DFT results

At the finite-field PBEsol level, those unreacted Si-H bonds that were held in place (14 per cell) around the step H* + H* → H2(g) (with one atom from each of two neighbouring top atoms that aren't dimerised (SiH-H and SiH-H); each site atom also has an outer H) on H-covered Si(001)-2×1 (2.4 nm² cell) (remark: not checked against measurements; each bond is taken as a local mode) shows a summed IR stretch intensity (before the step, E ⊥ surface) of 182 km/mol.
According to rev-vdW-DF2, hydrogen interstitial in the subsurface region of Pd(111) (15.1 H/nm² adlayer (9 per cell), weakest-bound atom placed in its most stable position at most 2.15 Å beneath the surface, all others adsorbed) has a H local vibrational mode (LVM) frequency, lowest of three, host frozen of 423 1/cm, a second lowest of the three H normal-mode frequencies in a rigid host of 459 1/cm and a vibrational wavenumber of H in the frozen host (highest of its three modes) of 467 1/cm.
According to r2SCAN on HSE06 geometries, Ge on Al's site next to Zn on Al's site in wurtzite AlN (P63mc) (charge +1, spin 1/2, about C1 symmetry, nucleus: Zn with 4 N at 1.95 to 2.22 Å, part of the defect, 2.22 Å from the atom with the most spin) has a ⁶⁷Zn electric quadrupole coupling e²qQ/h of 50.2 MHz and a net spin within the atom's Voronoi cell of 0.055 electrons.
According to PBE0-D3(BJ) on r2SCAN+rVV10 geometries, the reaction Si-O + CH3OH → Si-OCH3 + H-O of one molecule with one Si-O bond in porous organosilicate glass (SiCOH) with two methyl groups to three Si (modelled as Si27C18O45H54) (at one 1.62 Å bond picked as typical, with the attacked Si bonded to 3 O and 1 C, and the leaving O to 2 Si at an angle of 139° to the bond) (remark: the same calculation in r2SCAN+rVV10 missed its lab check on reaction energies; the glass is a bond-switching model) has a reaction energy ΔE referenced to the isolated molecule and the bare glass, negative if favorable of 0.14 eV.
According to HISS, N3≡Ga• + OH near the polar-face SiO2/GaN interface (depth 0.7 Å in the GaN, Ga-polar (0001) face against SiO2, interface 1) (remark: one site in one model; the site was built around H, so may be tight; a lower structure may be missing; the passivant also bonds to other atoms; its depth differs with its charge; not checked against measurements) has a reaction energy for passivation exchanging atoms with gas-phase O2 and H2, Fermi level at mid-gap of GaN, exothermic negative of -2.98 eV and a passivation ΔE (exothermic negative) for reaction with H2O giving off 1/2 H2, Fermi level at gap center of GaN of -0.22 eV.
At the rev-vdW-DF2 with HSE06 band edges level, magnesium-site germanium in ordered Mg0.25Zn0.75Se (P-43m, cubic) (ordered alloy, chemical potentials referenced to the elemental phases) (remark: not checked against measurements) shows an E_form (EF at midgap) of 2.91 eV and a most stable charge state with the Fermi level at midgap of 1 e.
At the r2SCAN + harmonic transition-state theory level, migration of the fluorine interstitial in Au (gold) (Fm-3m, cubic) (F2 pressure of 1 bar, dilute limit assumed, compound phases excluded) (remark: not checked against measurements) shows a common logarithm of the permeability coefficient in atoms per metre per second at 400 °C of 17.0 and a common logarithm of the permeability coefficient in atoms per metre per second at 800 °C of 17.6.
At the LAK on r2SCAN geometries level, an O atom (bonded to 1 In and 2 Ga; 3.34 Å from the defect) at an O vacancy (charge 0; the missing O was bonded to 3 Ga; nearest metals Ga at 1.6 Å, Ga at 1.7 Å, Ga at 2.3 Å, Ga at 2.9 Å and Ga at 3.1 Å) in amorphous indium gallium oxide with an atomic In:Ga ratio of 1:2 (remark: such values missed their lab check; a learned potential made the glass) shows a NQCC C_Q for ¹⁷O of 5.19 MHz.
According to transition-state theory with Eckart tunneling on PBE0-D3(BJ)//ωB97X-D3(BJ), Nb(CH3O)F4 + CH3OH → Nb(CH3O)2F3 + HF (gas-phase protonolysis) (remark: the same calculation in ωB97M-V missed its lab check on rates; overstated, as the saddle lies below the reactants) has a log10(k∞/cm³ molecule⁻¹ s⁻¹) at 100 °C of -14.8, a log10(k∞/cm³ molecule⁻¹ s⁻¹) at 200 °C of -14.8, a log10(k∞/cm³ molecule⁻¹ s⁻¹) at 300 °C of -14.8 and a log10(k∞/cm³ molecule⁻¹ s⁻¹) at 400 °C of -14.7.
According to LAK on r2SCAN geometries, an O atom (bonded to 3 In; 2.22 Å from the defect) at interstitial H (charge +1; as a hydroxyl; nearest metals In at 2.5 Å, In at 2.6 Å, In at 2.8 Å, Ga at 2.9 Å and In at 3.0 Å) in amorphous indium gallium oxide with an atomic In:Ga ratio of 2:1 (remark: such values missed their lab check; a learned potential made the glass; includes a lasting rearrangement of the glass) has a NQCC C_Q for ¹⁷O of 4.01 MHz.
At the r2SCAN meta-GGA level, an O atom (neighbours Ga at 1.82 Å (which has 4 O), Ga at 1.88 Å (4 O), Zn at 1.99 Å (4 O)) in amorphous gallium zinc oxide with an atomic Ga:Zn ratio of 5:1 (quenched, defect-free, sample ID 3) (remark: not checked against measurements; a learned potential made the glass) shows an initial-state O 1s binding energy relative to the average for oxygen in the defect-free film of 0.45 eV.
According to DFT (PBEsol), the band of the Hf-O stretch of OH bonded to two Hf (mixed with the bend of OH bonded to two Hf; antisymmetric Hf-O stretch of O bonded to four Hf; the lower in wavenumber of 2 such; one mode per cell) at the reacting site before the step O-H* + O-Hf(OH)3* → (O)2Hf(OH)2* + H2O (earlier: HfCl4 binds at O-H and loses Cl as HCl, then H2O replaces the grafted group's Cl with OH, releasing HCl (three times)) on OH-covered monoclinic HfO2(-111) (2.3 terminal OH nm⁻², 2.3 bridging OH nm⁻²) (supercell cross-section 1.3 nm²) (remark: such values missed their lab check in r2SCAN+rVV10; less sure, as it couples to atoms that were held) has an ω_harm of 461 1/cm.